{"compound": "Zn₄TeS₃", "space_group": "P4̄3m, No. 215", "system": "against: ZnTe", "method": "G0W0 from r²SCAN", "calculated band gap by G0W0 [eV]": 2.64}
{"compound": "ScCaH₅", "space_group": "C2/c, No. 15", "method": "G0W0 from r²SCAN", "calculated band gap by G0W0 [eV]": 2.97}
{"compound": "thortveitite-type indium disilicate", "method": "G0W0 from r²SCAN", "calculated band gap by G0W0 [eV]": 5.71}
{"compound": "chalcopyrite cadmium silicon phosphide", "system": "against: GaP", "method": "G0W0 from r²SCAN", "calculated band gap by G0W0 [eV]": 2.10, "measured": "band gap = 2.21 eV (chalcopyrite)"}
{"compound": "monoclinic aluminium niobate", "space_group": "C2/m, No. 12", "method": "G0W0 from r²SCAN", "calculated band gap by G0W0 [eV]": 5.93}
{"compound": "orthorhombic beryllium silicon nitride", "system": "atoms: as cut", "method": "G0W0 from r²SCAN", "calculated band gap by G0W0 [eV]": 7.41}
{"compound": "zircon-type terbium(III) arsenate", "method": "G0W0 from r²SCAN", "remark": "4f levels left out", "calculated band gap by G0W0 [eV]": 7.22}
{"compound": "NaCaBr3", "space_group": "R-3", "system": "atoms: as cut", "method": "G0W0 from r²SCAN", "calculated band gap by G0W0 [eV]": 7.44}